DFT results

Crystal & Case & Method & Remark & Result \\
\hline
carbon substituted on a Si site at the CSL interface between C54-type TiSi$_{2}$(001) and bilayer graphene & substituting on the most open Si site, one solute atom per 0.59 nm², matched at 1:4 surface cells, rotated by 0.1°, graphene strained by -2.8% and -3.4%, with a the shortest axis and c the longest & r2SCAN+rVV10 & not checked against measurements; an idealized interface, with no sites tried inside the graphene & segregation energy from its most stable form, off the lattice sites beside an empty Si site, in bulk TiSi2 (negative if bound) -2.20 eV \\
C substituting for Si at the coincidence interface of C54 TiSi$_{2}$(001) with Si-terminated 3C-SiC(111) & a single solute atom per 0.59 nm², 3:7 in-plane cell ratio, misoriented by 10.7°, SiC strained 1.6%/1%, shortest axis taken as a and longest as c & PBEsol & not checked against measurements; an idealized interface, with no sites tried inside the SiC; the solute relaxes over 1 Å off that site & segregation energy from its most stable form, off the lattice sites beside an empty Si site, in bulk TiSi2 (negative if bound) (most stable site) -2.34 eV \\